Computed values

We ran OFR2 on Al₃Rh₂ [P-3m1] (remark: doubtful: it includes the strain energy of another functional's geometry) and found that its formation energy is -0.83 eV per atom.